DFT results

monoclinic HfO<sub>2</sub>, (Ta<sub>Hf</sub>–La<sub>Hf</sub>) defect complex, charge 0, atom: O with 1 Ta at 1.96 Å and 2 Hf at 2.13 to 2.18 Å, 2.0 Å from the defect by r²SCAN ΔSCF (remark: such values missed their lab check) → O 1s core-level shift relative to the same site in the perfect crystal 0.40 eV, O 1s BE shift referenced to the mean over O sites in the pristine host 0.16 eV, initial-state component of the oxygen 1s XPS chemical shift, referenced to the same crystallographic site in the defect-free host 0.55 eV, ΔE<sub>B</sub>(O 1s) due to final-state effects (vs. the same site in the pristine host) -0.15 eV
a 2-atom Ta cluster on bare β-Si3N4(0001), lowest heaped or upright form by r²SCAN+rVV10 (remark: an atom lies within the surface; the surface is metastable, as it has a lower form) → minimum intra-cluster Ta-Ta bond length 2.37 Å, d<sub>min</sub>(N_surf) 2.34 Å, total Bader charge of the cluster 2.95 e, cluster-projected net spin moment, Hirshfeld scheme 1.3 μB, E<sub>adh</sub> (vs. isolated cluster at its as-adsorbed geometry, positive if bound) 11.07 eV
bare Ti(0001) surface, C atom (in CHO2; bonded to H and 2 O, and to 2 Ti of the surface) of reacted HCOOH (split into CHO2 (on Ti) and H (on Ti)), surface concentration Γ = 0.84 nm⁻² by PBEsol ΔSCF on r²SCAN+rVV10 geometries (remark: not checked against measurements; other products may be lower) → C 1s CLS after adding the surface's pre-adsorption work function (ref. C bonded to H and 2 O in HCOOH gas) -4.12 eV
Pca2_1 Hf<sub>0.5</sub>Zr<sub>0.5</sub>O<sub>2</sub> (011) slab in vacuum (8 cation layers), polar axis along c, alternating Hf and Zr planes, 4 H<sub>2</sub>O adsorbed on each surface and 1 H⁺ transferred from the positive to the negative surface per 37 Å² cell by PBEsol on r²SCAN+rVV10 geometries (remark: not checked against measurements; the bare film is only metastable) → energy change per cell on H<sub>2</sub>O uptake, relative to the bare film (negative if favourable) -10.436 eV
gas-phase ion-pair formation e⁻ + AlMe2(NMe2) → AlMe2⁻ + NMe2⁺ (rearranged) + e⁻ by ωB97M-V//ωB97X-D3(BJ) (remark: not checked against measurements) → thermochemical threshold E<sub>th</sub>(0 K) 8.97 eV
layered hexagonal (held flat) Al0.75Sc0.25N with Si on 6.25% of the cation sites and compensating vacancies on 2.08% of the cation sites, clamped to the wurtzite phase's (0001) plane at +3% biaxial strain, one quasi-random Al32Sc12Si3N48 cell by r²SCAN+rVV10 → N effective coordination number 4.0, d<sub>mean</sub>(N), bond length 1.936 Å
wurtzite GaN (space group P63mc), Si on Ga's site next to interstitial F, charge 0, Cs symmetry, local vibrational mode: the 5th highest of 10 found about its light atoms, mostly of atoms other than the defect's Si and F by r2SCAN (remark: further local modes may be missing; may lie within the host's longitudinal optical band) → isotopic shift Δν in the harmonic approximation (³⁰Si relative to ²⁸Si at the Si atom of the defect) -1.7 cm^-1
clean aluminum (111) surface, ordered monolayer of the thiol C11H25NS (R-SH → RS* + ½ H2, R = 11-aminoundecyl), Γ = 4.84 molecules nm⁻², 1/cell by BEEF-vdW on rev-vdW-DF2 geometries (remark: not checked against measurements; a thicker slab binds a little more weakly) → per-molecule reaction energy ΔE<sub>r</sub> (from the uncoated surface and gaseous reactant, ΔE<sub>r</sub> < 0 favorable) -1.65 eV
EtOH adsorbed on α-quartz SiO2(0001) with 9.7 F per nm², non-dissociative adsorption, θ = 0.70 nm⁻² by r²SCAN+rVV10 (remark: not checked against measurements) → adsorption energy, defined as E(adsorbate/surface) − E(surface) − E(free adsorbate) -0.52 eV
clean m-ZrO<sub>2</sub>(-111), C atom (bonded to 3 H and S) of intact adsorbed MeSH, surface concentration Γ = 0.75 nm⁻² by r²SCAN ΔSCF on r²SCAN+rVV10 geometries (remark: not checked against measurements; at best metastable, as a reacted form is lower) → core-level C 1s binding-energy shift (relative to C bonded to 3 H and S in gaseous MeSH) -0.73 eV, initial-state part of the C 1s shift (relative to C bonded to 3 H and S in gaseous MeSH) 0.77 eV, final-state (screening) part of the C 1s shift (relative to C bonded to 3 H and S in gaseous MeSH) -1.50 eV
reactant-side complex (gas-phase silylation, ScCl<sub>3</sub> + Si<sub>2</sub>Cl<sub>6</sub> → Sc(SiCl<sub>3</sub>)Cl<sub>2</sub> + SiCl<sub>4</sub>), multiplicity: singlet by ωB97M-V//ωB97X-D3(BJ) (remark: not checked against measurements) → relative enthalpy ΔH at 298 K (isolated reactants taken as zero) -57.4 kJ/mol
cubic ordered Mg<sub>0.75</sub>Cd<sub>0.25</sub>Te (space group P-43m, No. 215), Sn<sub>Mg</sub>, ordered alloy by r²SCAN+rVV10 → number of unpaired electrons (q = +2) 0.0, number of unpaired electrons (q = +1) 1, number of unpaired electrons (q = 0) 0.0, local magnetic moment on the Sn atom in charge state +1, within its PAW sphere 0.14 μB